Computed values

With r²SCAN, we obtain for TiCrB (space group C2/m, no. 12) a 450 nm reflectance of 54 %, a 550 nm reflectance of 53 %, a 633 nm reflectance of 55 % and a 650 nm reflectance of 55 %.
Calculations on HfRuGe (space group P-62m, no. 189) with r²SCAN yield a 450 nm reflectance of 49 %, a 550 nm reflectance of 50 %, a 633 nm reflectance of 49 % and a 650 nm reflectance of 48 %.
Calculations on Y3PtIn3Ge2 (space group P-62m, no. 189) with r²SCAN yield a 450 nm reflectance of 55 %, a 550 nm reflectance of 52 %, a 633 nm reflectance of 50 % and a 650 nm reflectance of 50 %.
With r²SCAN, we obtain for La3Pd7B2 (space group R-3m, no. 166) a 450 nm reflectance of 48 %, a 550 nm reflectance of 50 %, a 633 nm reflectance of 54 % and a 650 nm reflectance of 54 %.
With r²SCAN, we obtain for Ca2Au3Ga4Sn (space group P-4m2, no. 115) a 450 nm reflectance of 54 %, a 550 nm reflectance of 58 %, a 633 nm reflectance of 55 % and a 650 nm reflectance of 55 %.
Calculations on CaCoNiAs2 (space group I-4m2, no. 119) with r²SCAN yield a 450 nm reflectance of 43 %, a 550 nm reflectance of 48 %, a 633 nm reflectance of 54 % and a 650 nm reflectance of 54 %.
With r²SCAN, we obtain for Y3Au2Ga7 (space group Cmmm, no. 65) a 450 nm reflectance of 56 %, a 550 nm reflectance of 59 %, a 633 nm reflectance of 60 % and a 650 nm reflectance of 60 %.
Calculations on La3CSb (space group Pm-3m, no. 221) with r2SCAN+rVV10 yield a 450 nm reflectance of 34 %, a 550 nm reflectance of 28 %, a 633 nm reflectance of 23 % and a 650 nm reflectance of 24 %.